Simulation summary

At the r2SCAN level, zinc diselenite (Pbcn) (temperature: 300, carriers: holes, doping: 19) shows an AMSET hole mobility along the second-best axis at room temperature of 4 cm2/V·s, a polar optical phonon (POP) fraction of intrinsic hole scattering at room temperature of 99 %, a 1/τ_POP (holes, pure crystal, 300 K) of 182.0 per ps, a μ_h (p = 10¹⁹ cm⁻³, 300 K, AMSET) of 8 cm2/V·s, an AMSET electrical conductivity at room temperature for a hole concentration of 10¹⁹ cm⁻³ of 13 S/cm and a p-type PF_max (AMSET, best axis, 300 K) of 11.2 μW/(cm K²).